Calculated properties

* ZnO (P63mc) with P on 2.78% of the Zn sites (1.2×10²¹ cm⁻³), periodic array of neutral dopants, at the undoped r2SCAN lattice, site symmetry m, no spin-orbit coupling: TASK on r2SCAN geometries (remark: not checked against measurements; another form is close in energy, and other methods may prefer it) VBM shift upon doping, with host-core alignment 0.016 eV, VBM spectral weight 68 %, fraction of the valence band edge state on phosphorus 0.1 %, CBM shift upon doping, with host-core alignment 0.169 eV, CBM spectral weight 82 %, fraction of the conduction band edge state on phosphorus 6.2 %
* cubic ZnS (F-43m) with Cl/(Cl+S) = 3.12% (8.0×10²⁰ cm⁻³), periodic array of neutral dopants, at the undoped r2SCAN lattice, no spin-orbit coupling: TASK on r2SCAN geometries (remark: not checked against measurements) VBM shift upon doping, with host-core alignment -0.065 eV, VBM spectral weight 97 %, fraction of the valence band edge state on chlorine 0.6 %, CBM shift upon doping, with host-core alignment -0.125 eV, CBM spectral weight 98 %, fraction of the conduction band edge state on chlorine 1.7 %
* ZnTe (F-43m) with Br on 1.56% of the Te sites (2.8×10²⁰ cm⁻³), periodic array of neutral dopants, at the undoped r2SCAN+rVV10 lattice, no spin-orbit coupling: r2SCAN meta-GGA (remark: not checked against measurements) VBM shift upon doping, with host-core alignment -0.030 eV, VBM spectral weight 97 %, fraction of the valence band edge state on bromine 0.2 %, CBM shift upon doping, with host-core alignment -0.139 eV, CBM spectral weight 76 %, fraction of the conduction band edge state on bromine 2.5 %
* α-Ga₂O₃ in space group R-3c with Nb on 1.56% of its Ga sites, N(Nb) = 6.5×10²⁰ cm⁻³, periodic array of neutral dopants, at the undoped r2SCAN lattice, no spin-orbit coupling: LAK on r2SCAN geometries (remark: not checked against measurements; dopant states pin the Fermi level, so the carrier count is an estimate) VBM shift upon doping, with host-core alignment -0.017 eV, VBM spectral weight 98 %, fraction of the valence band edge state on niobium 0.1 %, E_v(minority spin) − E_v(majority spin) 0.003 eV, CBM shift upon doping, with host-core alignment 0.053 eV, CBM spectral weight 98 %
* InGaZnO4 (R3m) with Ce on 11.1% of the In sites (1.4×10²¹ cm⁻³), crystal with Ga and Zn in separate layers, periodic array of neutral dopants, at the undoped r2SCAN lattice, no spin-orbit coupling: HSE06 on r2SCAN geometries (remark: not checked against measurements) VBM shift upon doping, with host-core alignment -0.001 eV, VBM spectral weight 97 %, fraction of the valence band edge state on cerium 0.2 %, E_v(minority spin) − E_v(majority spin) 0.001 eV, CBM shift upon doping, with host-core alignment 0.174 eV, CBM spectral weight 92 %
* Zn-doped GaAlAs₂ (P-4m2, 1.4×10²¹ cm⁻³, 12.5% of Ga sites substituted), ordered alloy, periodic array of neutral dopants, at the undoped r2SCAN lattice, no spin-orbit coupling: TASK on r2SCAN geometries (remark: not checked against measurements) VBM shift upon doping, with host-core alignment 0.151 eV, VBM spectral weight 96 %, fraction of the valence band edge state on zinc 3.8 %, CBM shift upon doping, with host-core alignment 0.189 eV, CBM spectral weight 95 %, fraction of the conduction band edge state on zinc 2.5 %
* La-substituted InGaZnO₄ (R3m, 11.1% of the Ga sublattice, 1.4×10²¹ cm⁻³), crystal with Ga and Zn in separate layers, periodic array of neutral dopants, at the undoped r2SCAN lattice, no spin-orbit coupling: r2SCAN meta-GGA (remark: not checked against measurements) VBM shift upon doping, with host-core alignment 0.025 eV, VBM spectral weight 92 %, fraction of the valence band edge state on lanthanum 0.2 %, CBM shift upon doping, with host-core alignment 0.155 eV, CBM spectral weight 89 %, fraction of the conduction band edge state on lanthanum 1.0 %
* Zn-substituted AlP (F-43m, Al-site dopant fraction 6.25%, dopant concentration 1.5×10²¹ cm⁻³), periodic array of neutral dopants, at the undoped r2SCAN lattice, no spin-orbit coupling: HSE06 on r2SCAN geometries (remark: not checked against measurements) VBM shift upon doping, with host-core alignment 0.194 eV, VBM spectral weight 91 %, fraction of the valence band edge state on zinc 4.3 %, CBM shift upon doping, with host-core alignment 0.120 eV, CBM spectral weight 99 %, fraction of the conduction band edge state on zinc 2.6 %
* ZnO (hexagonal, P63mc) with 2.78% Ce occupancy on the Zn site (1.2×10²¹ cm⁻³), periodic array of neutral dopants, at the undoped r2SCAN lattice, site symmetry m, no spin-orbit coupling: TASK on r2SCAN geometries (remark: not checked against measurements; another form is close in energy, and other methods may prefer it) VBM shift upon doping, with host-core alignment -0.003 eV, VBM spectral weight 89 %, fraction of the valence band edge state on cerium 0.1 %, E_v(minority spin) − E_v(majority spin) 0.000 eV, CBM shift upon doping, with host-core alignment -0.003 eV, CBM spectral weight 93 %
* P-substituted InGaZnO₄ (R3m, 11.1% of the Ga sublattice, 1.4×10²¹ cm⁻³), crystal with Ga and Zn in separate layers, periodic array of neutral dopants, at the undoped r2SCAN lattice, site symmetry m, no spin-orbit coupling: TASK on r2SCAN geometries (remark: not checked against measurements; another form is close in energy, and other methods may prefer it) VBM shift upon doping, with host-core alignment -0.119 eV, VBM spectral weight 94 %, fraction of the valence band edge state on phosphorus 0.1 %, CBM shift upon doping, with host-core alignment -0.269 eV, CBM spectral weight 96 %, fraction of the conduction band edge state on phosphorus 2.2 %
* AlN (P63mc) with Si on 2.78% of the Al sites (1.3×10²¹ cm⁻³), periodic array of neutral dopants, at the undoped r2SCAN lattice, site symmetry m, no spin-orbit coupling: LAK on r2SCAN geometries (remark: not checked against measurements; another form is close in energy, and other methods may prefer it) VBM shift upon doping, with host-core alignment -0.025 eV, VBM spectral weight 97 %, fraction of the valence band edge state on silicon 0.2 %, E_v(minority spin) − E_v(majority spin) 0.008 eV, CBM shift upon doping, with host-core alignment -0.023 eV, CBM spectral weight 79 %
* GaSb (F-43m) with Ge replacing 3.12% of the Ga atoms (5.5×10²⁰ cm⁻³), periodic array of neutral dopants, at the undoped r2SCAN+rVV10 lattice, no spin-orbit coupling: TASK on r2SCAN geometries (remark: not checked against measurements) VBM shift upon doping, with host-core alignment -0.032 eV, VBM spectral weight 100 %, fraction of the valence band edge state on germanium 0.6 %, CBM shift upon doping, with host-core alignment -0.104 eV, CBM spectral weight 97 %, fraction of the conduction band edge state on germanium 5.5 %
* GaSb (F-43m) with Sc on 3.12% of the Ga sites (5.5×10²⁰ cm⁻³), periodic array of neutral dopants, at the undoped r2SCAN+rVV10 lattice, no spin-orbit coupling: TASK on r2SCAN geometries (remark: not checked against measurements) VBM shift upon doping, with host-core alignment -0.078 eV, VBM spectral weight 95 %, fraction of the valence band edge state on scandium 3.9 %, CBM shift upon doping, with host-core alignment 0.062 eV, CBM spectral weight 90 %, fraction of the conduction band edge state on scandium 0.0 %